Simulation summary

formula	symmetry	case	theory	remark	result
fluorine-on-oxygen substitutional defect in amorphous indium-gallium-zinc oxide (In:Ga:Zn molar ratio of 1:2:1)	-	E$_F$ = E$_{CBM}$, chemical potentials from ½F$_2$ and ½O$_2$, O site with bonds of 1.99 Å to Zn, 2.16 and 2.23 Å to In and 2.18 Å to Ga before substitution	HISS	a learned potential made the glass; not checked against measurements; one site in one model	energy of formation for charge state +1 -0.85 eV
gas-phase reaction NiCl2(thf) → NiCl2 + THF	-	thf: tetrahydrofuran	a collision-limit estimate on ωB97M(2)//PBE0-D3(BJ)	not checked against measurements	log₁₀ of the upper-bound high-pressure-limit rate coefficient in s⁻¹ at 200 °C 6.1; log₁₀ of the upper-bound high-pressure-limit rate coefficient in s⁻¹ at 300 °C 8.0; log₁₀ of the upper-bound high-pressure-limit rate coefficient in s⁻¹ at 400 °C 9.3
clean W(110) surface	-	Mo(CO)6 adsorbed on a full inhibitor layer of aniline (bound by aniline → C6H6N* + ½ H2; 2.0 per nm²), less one molecule per cell,, 1.48 nm² supercell	optB88-vdW//r2SCAN+rVV10	not checked against measurements; the adsorbed molecule has taken so much charge that it has all but reacted	adsorption energy of the intact molecule, negative when bound -4.59 eV
InGaZnO$_4$ in a low-density amorphous state at 4.75 g/cm³	-	Ga atom (bonded to 4 O; 3.88 Å from the defect) at an O vacancy (charge 0; the missing O was bonded to 2 In and 1 Ga; nearest metals Ga at 1.4 Å, In at 1.7 Å, In at 2.3 Å, Ga at 3.3 Å and Zn at 3.8 Å)	LAK on r2SCAN geometries	such values missed their lab check; a learned potential made the glass; the sign means little, as η is near 1	⁷¹Ga NMR quadrupolar coupling parameter C_Q 22.3 MHz
bixbyite In2O3	Ia-3	N on O's site next to interstitial H, in its lowest form at each charge	r2SCAN	the pair may not be bound; the supercell may bias an open shell's anisotropy; not checked against measurements	min. slope of formation energy vs. (001) biaxial tensile strain across orientational variants of the defect, q = +3, E$_F$ = VBM -213 meV/%; maximum dE_f/dε over defect orientations for biaxial tensile strain in the (001) plane, q = +3, E$_F$ at the VBM -69 meV/%; strain derivative of the defect formation energy for uniaxial stress along [110] (tensile strain positive), charge state +3, E$_F$ at the VBM, minimum over defect orientations -83 meV/%; formation energy change per unit tensile strain under [110] uniaxial stress, highest value over orientations, q = +3, E$_F$ at the valence band maximum -1 meV/%
CH3 adsorbed on Mo(110) precovered with 12.5 C per nm²	-	1.12 nm² cell	rev-vdW-DF2	the surface itself rearranges; the layer rearranges into a lower form than its reference; an adsorbed state may be short-lived; may include a further rebuilding of the surface	shortest C–Mo bond length between adsorbate and surface 2.22 angstrom; shortest H–Mo bond length between adsorbate and surface 2.13 angstrom; maximum C–H bond distance in the adsorbate 1.14 angstrom
PH$_3$ on hydroxylated wurtzite-phase ZnO(0001) carrying 5.6 μ-OH groups per nm²	-	0.92 intact molecules per nm²	HSE06-D3//r2SCAN+rVV10	not checked against measurements; the slab has an unscreened polarization field; a bond of the surface opens	E$_{slab}$+ads − E$_{slab}$ − E$_{ads}$,free -0.54 eV
zinc-blende gallium phosphide	F-43m	Ga-site As, defect conc. 1E20/cm³, charge 0	HSE06 (partly with r2SCAN force constants) + T-matrix and Boltzmann transport	the same calculation in r2SCAN missed its lab check; from a small supercell, whose images affect the defect strongly; the force constants are rough	average inverse relaxation time for phonon-defect scattering at 0.5 THz 0.30 ns⁻¹; average inverse relaxation time for phonon-defect scattering at 1 THz 7.6 ns⁻¹; average inverse relaxation time for phonon-defect scattering at 1.5 THz 110 ns⁻¹; average inverse relaxation time for phonon-defect scattering at 2 THz 300 ns⁻¹; average inverse relaxation time for phonon-defect scattering at 3 THz 75 ns⁻¹
wurtzite Al$_{0.83}$Sc$_{0.17}$N with 2.08% Y on the cation sublattice	-	fully relaxed Al$_{39}$Sc$_8$YN$_{48}$ supercell, one special quasi-random structure	r2SCAN	the same calculation in r2SCAN+rVV10 missed its lab check	high-frequency relative permittivity ε$_∞$ perpendicular to c 4.65; out-of-plane optical dielectric constant (parallel to c) 4.84
gas-phase dissociative electron attachment e⁻ + SnMe2(OH)2 → SnMe2(OH)⁻ + OH	-	-	B2GP-PLYP-D3(BJ)//ωB97X-D3(BJ)	not checked against measurements	thermochemical threshold at 0 K 2.17 eV
amorphous In-Ga-Zn-O (In:Ga:Zn = 2:1:1)	-	In atom (bonded to 5 O at 2.05 to 2.29 Å), defect-free quenched configuration #3	LAK on r2SCAN geometries	such values missed their lab check, which had only other elements; a learned potential made the glass	quadrupole coupling constant C_Q of ¹¹⁵In 168 MHz
a-Si$_3$N$_4$ with 4.3 NH$_2$/nm² and 4.3 NH/nm²	-	reaction N-H* + Si(nPr)(OMe)3 → N-Si(nPr)(OMe)2* + MeOH (Si(nPr)(OMe)3 = trimethoxy(propyl)silane), 1.16 nm² surface unit cell, gas-phase pressure of 10 Pa	transition-state theory on ωB97M-V//r2SCAN+rVV10	not checked against measurements; its edge-sharing tetrahedra may be unusually reactive; one patch of a glass that a learned potential made; the slab has a lower form	activation energy from the local Arrhenius slope for gaseous product desorption at 250 °C 0.44 eV; 250 °C desorption rate constant of the gaseous product, as log10(k/s⁻¹) 11.3
Σ53 (720)[001] symmetric tilt grain boundary in fcc Ir	-	-	PBEsol with spin–orbit coupling + Landauer transport	the same calculation in r2SCAN missed its lab check	resistance-area product 0.831 fΩ m²; average electron reflection coefficient 61.7 %; Landauer–Büttiker conductance per unit area 0.7424 ×10¹⁵ S/m²
the aqueous equilibrium [Zn(C2H7NO)(H2O)4]²⁺ + C2H7NO ⇌ [Zn(C2H7NO)2(H2O)2]²⁺ + 2 H2O	-	ligand, in any protonation state: ethanolamine	ωB97M-V/C-PCM//B3LYP-D4 with no outer waters	the same calculation in ωB97M-V/SMD missed its lab check	log10 of the complex formation constant at 25 °C 6.9
gas-phase reaction Al(CH3)2Br → Al(CH2)Br + CH4	-	-	CCSD(T)//PBE0-D3(BJ)	the same calculation in ωB97M-V missed its lab check on main-group barriers	single-step activation enthalpy at 298 K 335.9 kJ mol⁻¹
vacancy-compensated Y-doped Pca2₁ ZrO$_2$, Y on 6.25% of cation sites and vacancies on 1.56% of O sites	-	ε = 0% (biaxial), (001) film, Zr$_{30}$Y$_2$O$_{63}$ SQS supercell, uniform P reversal, spacer and polar layers trading places	HSE06 on r2SCAN+rVV10 geometries	not checked against measurements	transition-state energy for polarization switching, relative to the initial polar state 32.4 meV per formula unit